First-principles data

With PBEsol ΔSCF on r2SCAN+rVV10 geometries, we obtain for a surface Ti atom (bonded to 5 N, and to O of the adsorbate; level with the adsorbate-free surface's top heavy atom; one of 2 alike) beside reacted HCOOH (split into CHO2 (on Ti) and H (on N)) on clean (100) surface of TiN (surface concentration Γ = 0.86 nm⁻²) (remark: its lab check passed, but had no case like this; its calibration, in a metal, may not carry over; other products may be lower) a Ti 2p3/2 BE (vs. E_F, one-point calibration to experiment) of 454.96 eV.